First-principles data

HSE predicts that an O vacancy near the interface of the (001) face of monoclinic HfO2 on amorphous SiO2 (2.2 Å into the amorphous SiO2 from interface 1, total charge 0, reaction: among the atoms of Si-Si + NH3, a step that breaks Si-Si and N-H and forms Hf-O, Hf-N, Hf-O, Si-O and Si-H) (remark: one path at one site in one model; not checked against measurements) has an energy of the initial state relative to the neutral site alone and NH3 in the gas of -0.22 eV and an energy of the final state relative to the neutral site alone and NH3 in the gas of -2.48 eV. harmonic transition-state theory on r2SCAN+rVV10//rev-vdW-DF2 predicts that the elementary step Rh(cyclo[C(CHCH3)CHCHCHCH])(CHD)* → Rh(CHD)* + cyclo[C(CHCH3)CHCHCHCH]* over Rh(211) (chd: 1,3-cyclohexadiene) (remark: the same calculation in rev-vdW-DF2 missed its lab check on barriers; an adsorbate's ring lies on the surface, and has nearly left its metal; the slab's lower magnetic state isn't used) has a log10 of the forward rate constant in s⁻¹ (200 °C) of 9.4, a log10 of the forward rate constant in s⁻¹ (300 °C) of 9.9 and a log10 of the forward rate constant in s⁻¹ (400 °C) of 10.3. rev-vdW-DF2 predicts that IrH(CO)4 on Ir(111) with 5.8 preadsorbed CO per nm² (A = 1.03 nm²) (remark: the layer rearranges into a higher form than its reference, and a lower one may exist; an adsorbed state may be short-lived; it may split as it lands) has a net Bader charge on the adsorbate of -0.20 e, a work function change on adsorption of -0.23 eV and a highest harmonic wavenumber of the adsorbate of 2082 cm-1. r2SCAN+rVV10 gives the ligand transfer Cl* + Hhfac → hfac* + HCl, which hands hfac to a top Hf atom (originally bonded to 4 O and 3 Cl) on surface-chlorinated monoclinic HfO2(-111) (Cl coverage: 9.2 atoms/nm²) (cell area 1.31 nm²) (remark: not checked against measurements; a far lower form of the product probably exists; includes the strain of a crowded layer) a reaction energy (from the separated reactants to the separated products) of 0.32 eV, a reaction energy (from the separated reactants to the adsorbed products, before desorption) of 0.11 eV and a desorption energy of the gaseous product of 0.22 eV. r²SCAN gives cadmium at the carbon position (Cd_{C}) in orthorhombic CN4Si2 (Aea2, orthorhombic) a distance from the Cd atom to its nearest neighbour, N (charge -2) of 2.03 Å and a displacement of the Cd atom from the lattice site (charge -2) of 0.87 Å. ωB97X-D3(BJ) predicts that the product complex of the gas-phase ligand exchange Rh(EtCp)(cod) + AlH3 → RhH(cod) + AlH2(EtCp) (singlet; cod: 1,5-cyclooctadiene) has a Rh-C distance (bond that the reaction breaks) of 3.44 Å, a Rh-C Mayer bond order (bond that the reaction breaks) of 0.03, a Al-H distance (bond that the reaction breaks) of 1.83 Å, a Al-H Mayer bond order (bond that the reaction breaks) of 0.45, a Rh-H distance (bond that the reaction forms) of 1.66 Å and a Rh-H Mayer bond order (bond that the reaction forms) of 0.51. DD-r2SCAN gives the germanium-vacancy pair (Ge_{Si}–V_{O}) in alpha-quartz O2Si (P3_221, trigonal) (total magnetic moment 1 μB for q = +1 and 0 μB for q = 0, metastable configuration at q = +1) (remark: one charge is never the lowest (negative U); such values missed their lab check) a relaxation energy (charge +1, from the geometry of charge 0) of 2.60 eV and a relaxation energy (charge 0, from the geometry of charge +1) of 3.50 eV. PBE0-D3(BJ) on r2SCAN+rVV10 geometries predicts that the reaction Si-O + H2S → Si-SH + H-O of one molecule with one Si-O bond in Si32P4O74 supercell representing PSG with Si/P = 8 (one representative site, d(Si–O) = 1.62 Å, ∠Si–O–Si = 141°, attacked Si bound to 4 O, leaving O to 2 Si) (remark: the same calculation in r2SCAN+rVV10 missed its lab check on reaction energies; the glass is a bond-switching model; other bonds change too) has a reaction energy (from the free gas and the empty glass, negative if favourable) of 1.51 eV.